Computed values

Compound & Symmetry & Functional & B_0 [GPa] \\
\hline
AgPdSc2 & P4/mmm & PET-OMAD-S (machine-learned potential) & 97 \\
ZrTa & P4/nmm & PBEsol & 129 \\